Computed values

N in R-3c
functional: HSE06+D3
remark: doubtful: two programs disagree under rev-vdW-DF2
average volume per atom: 21.0 Å³/atom

Ti2Mo2AgCu3 in P4mm
functional: SG4
average volume per atom: 14.3 Å³/atom